Simulation summary

GaBPAs (Pmm2)
functional: SCAN
volume: 16.8 Å³ per atom

HfTi₄N₅ (hafnium titanium nitride) (I4/mmm), +2.25% [110] uniaxial strain
functional: HSE06
volume: 10.0 Å³ per atom

WNi₂Ga intermetallic (P4/mmm)
functional: MACE-MPA-0 (machine-learned potential)
volume: 12.8 Å³ per atom

Sn₃SeTe₂ (C2/c), under biaxial strain of -0.8% in the (001) plane
functional: PET-OMAD-S (machine-learned potential)
volume: 29.3 Å³ per atom

SnGe₂SiSe₈ (P4̄), under biaxial strain of +0.5% in the (100) plane
functional: MACE-MPA-0 (machine-learned potential)
volume: 29.9 Å³ per atom

Ag₂ZnSiSe₂Te₂ (C2)
functional: r²SCAN
volume: 26.9 Å³ per atom

Pt₂B (platinum boride) (P4/mmm)
functional: r²SCAN
volume: 13.0 Å³ per atom

ScInS2 (P63/mmc)
functional: r²SCAN
volume: 22.5 Å³ per atom

PtNi₃Ge₂ (platinum nickel germanide) (P4mm)
functional: LDA
volume: 12.4 Å³ per atom

Ca₂CdPSb (Cmc2₁)
functional: PET-OMat-S+D3(BJ) (machine-learned potential)
volume: 25.9 Å³ per atom

Ge₂H₆O₂S (Cmcm), -0.75% [010] uniaxial strain
functional: r²SCAN+D3(BJ)
volume: 13.9 Å³ per atom

MnCo₃Al₂Ga₂ intermetallic (P4/mmm), P4/mmm chemical order, 8% hetero-pairs
functional: MACE-MPA-0 (machine-learned potential)
volume: 12.2 Å³ per atom